Simulation summary

| Compound | Symmetry | System | Method | Result |
|---|---|---|---|---|
| PdTaNbS6 | Cm | neutral H interstitial, 27-atom cell | PBE+D3(BJ) | density of states within about 0.4 eV of the Fermi level 0.184 states/eV per atom |
| elemental iron | I4/mmm | substitutional Al impurity (Al_Fe), 1 in 32 | GGA-PBE | density of states within about 0.4 eV of the Fermi level 1.260 states/eV per atom; spin polarisation near the Fermi level -0.86 %; net spin moment of the cell 2.456 μB; largest spin moment on one atom 1.704 μB |
| TiCd | P4/nmm | Pb substituting for Cd, 25% Pb | GGA-PBEsol | density of states within about 0.4 eV of the Fermi level 0.723 states/eV per atom |
| Hf3Ti3C2N4 | Cm | neutral Hf vacancy (next to 3 C and 3 N), 36-atom cell | GGA-PBEsol | density of states within about 0.4 eV of the Fermi level 0.242 states/eV per atom |